Simulation summary

1. clean Cu(110) single-crystal surface, ordered monolayer of the thiol C18H38S (R-SH → RS* + ½ H2, R = octadecyl), 3.72 molecules per nm², 1 per cell: r²SCAN+rVV10 on rev-vdW-DF2 geometries (remark: this kind of calculation missed its lab check; without the metal adatoms that real thiolates bind; such changes were mostly too negative; a thicker slab binds a little more weakly) work function difference (coated minus uncoated) -0.63 eV
2. bare W2N(001) crystallizing in the tetragonal β-Mo2N type, ordered monolayer of the thiol C6H6S (R-SH → RS* + ½ H2, R = phenyl), 3.64 molecules per nm², 2 per cell: rev-vdW-DF2 (remark: this kind of calculation missed its lab check; such changes were mostly too negative; a ring has leant over, and binds through its carbons) work function difference (coated minus uncoated) -1.06 eV
3. clean (100) facet of ZrN, ordered monolayer of the thiol C18H38S (R-SH → RS* + ½ H2, R = octadecyl), 3.82 molecules per nm², 2 per cell: r²SCAN+rVV10 on rev-vdW-DF2 geometries (remark: this kind of calculation missed its lab check; such changes were mostly too negative) work function difference (coated minus uncoated) 1.10 eV
4. clean Ta(110) single-crystal surface, ordered monolayer of the alcohol C12H26O (R-OH → RO* + ½ H2, R = dodecyl), 3.72 molecules per nm², 2 per cell: rev-vdW-DF2 (remark: this kind of calculation missed its lab check; such changes were mostly too negative) work function difference (coated minus uncoated) -2.10 eV